DFT results

PBEsol + Landauer transport gives the asymmetric 48.9° grain boundary (1 -4 0)/(-10 -2 7) (Σ51) in L12 Al3Li (remark: the same calculation in r2SCAN missed its lab check on pure metals' clean boundaries; a form of nearly equal energy has another resistance) a specific resistance of 0.851 fΩ m², a mean electron reflection probability (incident from the (1 -4 0) grain) of 44.3 %, a mean electron reflection probability (incident from the (-10 -2 7) grain) of 44.8 % and a Landauer conductance per area of 0.5236 ×10¹⁵ S/m².
CCSD(T)//ωB97X-D3(BJ) predicts that gaseous MnBr3 (name: manganese tribromide) (remark: not checked against measurements) has a vertical ionization energy of 10.36 eV, an adiabatic ionization energy (the cation is rearranged) of 9.35 eV, a vertical electron affinity of 4.28 eV and an adiabatic electron affinity of 4.89 eV.
r2SCAN gives a Ga atom (bonded to 4 O; 3.58 Å from the defect) at interstitial H (charge +1; as a hydroxyl; nearest metals Ga at 2.4 Å, Ga at 2.5 Å, Ga at 2.6 Å, Ga at 2.7 Å and Ga at 3.2 Å) in Ga2O3 with an amorphous structure (remark: not checked against measurements; a learned potential made the glass; without the cell's charged background, about 0.2 eV higher per unit of positive charge; with the core hole its sign may differ) an initial-state Ga 1s binding-energy shift (relative to its element's mean in the defect-free film) of 0.35 eV and an initial-state Ga 1s binding-energy shift (relative to the same atom without the defect) of 0.14 eV.
r2SCAN predicts that zinc-blende-type AlN alloyed with Ca and Ta at cation fractions of 4.17% and 2.08%, respectively (σ = 0, single SQS configuration, Al45Ca2TaN48) (remark: not checked against measurements) has an energy relative to the wurtzite phase of 68.3 meV per formula unit.